Calculated properties

[DFT (PBE)] γ-Ge3N4: atomic volume = 10.3 Å³ per atom
[HSEsol] B2 HfCo in Pm-3m: cell length a = 3.171 Å; vs experiment: a = 3.165 Å (primitive cubic, powder, mechanically alloyed)